Calculated properties

| Crystal | Case | Functional | Remark | Result |
|---|---|---|---|---|
| gas-phase dissociative ionization e⁻ + RhCp(py) → Rh(py)⁺ (rearranged) + Cp + 2 e⁻ | py: pyridine | r2SCAN-D4//ωB97X-D3(BJ) | not checked against measurements | thermochemical threshold energy at 0 K 10.11 eV |
| a-InGaZnO (In:Ga:Zn = 4:2:3) | In atom (bonded to 6 O; 2.81 Å from the defect) at interstitial H (charge -1; as a hydroxyl; nearest metals Zn at 2.3 Å, Zn at 2.5 Å, Zn at 2.7 Å, In at 2.7 Å and In at 2.8 Å) | HSE06 on r2SCAN geometries | such values missed their lab check, which had only other elements; a learned potential made the glass; it may ionize in a larger cell; metals trap two of the electrons, and in HSE06 such forms are almost never as stable as charge +1 | quadrupole coupling C_Q of ¹¹⁵In 200 MHz |